Computed values

- Ba$_{2}$AgHg$_{3}$Ga$_{6}$ (P$\bar{6}$m2): DFT (PBEsol) (remark: doubtful) mixing enthalpy with respect to P6/mmm BaAg$_{2}$Ga$_{3}$ and P6/mmm BaHg$_{2}$Ga$_{3}$ -3.782 meV per atom